First-principles data

With r2SCAN+rVV10, we obtain for orthorhombic CdYCsSe₃ (#63) a ρ of 5.09 g/cm³, a decomposition energy ΔE_d (compound minus competing phases) of -7 meV per atom and a cohesive energy of the solid of 4.04 eV/atom. As measured, CdYCsSe3 (Cmcm) has a density of 5.114 g/cm³ (orthorhombic, 153 K, calculated from X-ray cell). With r2SCAN0, we obtain for tetragonal Ba₃GeO₅ (#140) a formation energy of -2.75 eV/atom. With r2SCAN's bands fitted to HSE06's (with spin-orbit coupling), we obtain for rhombohedral Sb₂Te₂S (#166) a band-gap energy of the bands employed, from HSE06 with spin-orbit coupling (SOC) of 0.21 eV. With r2SCAN+rVV10, we obtain for orthorhombic BeZn₂O₃ (#44) a formation energy of -2.06 eV/atom. Calculations on the (10-10) surface of Ca(OH)Cl (P63mc) with r2SCAN+rVV10 yield a surface energy σ of 0.57 J/m^2. With r2SCAN, we obtain for monoclinic Zn₆Mo (#12) a maximum local moment m_max of 0.72 μ_B, a μ_0M_s of 0.12 T, a modulus of the electron spin polarization P(E_F) of 25 % and a min(E_non-FM) − E_FM of 25 meV per magnetic atom. Calculations on TiSn2O6 (P42/mnm) with an optimally tuned hybrid (PBE-based) yield a tuned SR EXX fraction of 23.8 % and a ⟨r²⟩ − ⟨r⟩² of the Wannier function used for tuning of 0.94 Å². Calculations on hexagonal Zn₂Ni₃Ca (#191) with r2SCAN+rVV10 yield a formation energy of -0.24 eV/atom. With r2SCAN, we obtain for orthorhombic Al₆Cu₆Th (#71) an avg. imaginary dielectric constant from band-to-band transitions (800–2500 nm) of 32.5, a spectrally averaged (700–1350 nm) volume-normalised absorption of a small nanosphere in water of 4.4 μm² per μm³ and a spectrally averaged (400–700 nm) volume-normalised absorption of a small nanosphere in water of 12.3 μm² per μm³. With HSE06, we obtain for monoclinic SnLa₂Te (#15) a cutoff MFP giving half of the total lattice thermal conductivity at 300 K by the BTE with the HSE06 hybrid functional of 47.0 nm, a four-phonon scattering rate normalized to the total rate for heat-carrying phonons at 300 K (BTE at the HSE06 level) of 15.6 % and a κ_L enhancement of the isotopically pure crystal over natural abundance at 300 K in HSE06 of 3.71 %. Calculations on HgIn2GeAs4 (I-42m) with HSE06 yield a calculated E_g of 0.00 eV. Calculations on hexagonal ScLu₃ (#194) with r2SCAN yield a magnetization M of 0.61 μB/atom. With Boltzmann equation in r2SCAN, we obtain for BiInTe (Pnma) a Wigner coherence term as a fraction of the total lattice thermal conductivity at 300 K (r2SCAN, Boltzmann transport) of 1.81 %, a max/min LTC anisotropy at 300 K (DFT-r2SCAN + BTE) of 4.67, a 300 K lattice thermal conductivity (LTC) in the lowest-κ direction from r2SCAN Boltzmann transport calculations of 0.94 W/mK, a r2SCAN Boltzmann-equation mean phonon linewidth relative to frequency at 300 K of 1.00 % and a mean phonon thermal conductivity at 300 K calculated with the r2SCAN functional of 2.32 W/mK. Calculations on monoclinic NbMnLaCaO₆ (#7) with r2SCAN+U (remark: without scattering by spins) yield a κ_ph,a (300 K, r2SCAN+U BTE) of 2.39 W/mK, a b-axis lattice thermal conductivity κ_l at T = 300 K from Boltzmann transport theory at the r²SCAN+U level of 2.10 W/mK, a r²SCAN+U Boltzmann transport lattice thermal conductivity κ_lat along [001] at 300 K of 2.40 W/mK, a maximum directional κ_L at 300 K from the r2SCAN+U phonon Boltzmann transport equation of 2.50 W/mK and a r2SCAN+U BTE mean phonon thermal conductivity at 300 K neglecting phonon-isotope scattering of 2.32 W/mK. Calculations on monoclinic Zn₂Si₂SbAs₃ (#5) (temperature: 600, bands: hse06, doping: 20) with Boltzmann transport at a constant relaxation time (r2SCAN's bands fitted to HSE06's, with spin-orbit coupling) yield an n-type Seebeck coefficient S (CRTA, n = 10²⁰ cm⁻³, T = 600 K) of -175 μV K⁻¹, an n-type conductivity mass at 600 K and a doping level of 10²⁰ cm⁻³ of 0.33 m_0, a N_v*K* for electrons (n = 10²⁰ cm⁻³, T = 600 K) of 3.9, a peak thermoelectric power factor (PF) for electrons at 600 K with a constant relaxation time of 10 fs of 43.8 μW/(cm K²), an n-type PF_max (best axis, 600 K, τ = 10 fs) of 45.0 μW/(cm K²) and a thermoelectric power factor (PF) anisotropy ratio, best/worst axis, with electron doping optimized for the best axis (T = 600 K) of 1.0. Calculations on monoclinic WTl₂O₄ (#5) with r2SCAN+rVV10 yield a formation energy of -1.76 eV/atom. Experiment gives WTl2O4 (phase not stated) a formation enthalpy of -1159 kJ/mol, or -1.716 eV/atom (298 K).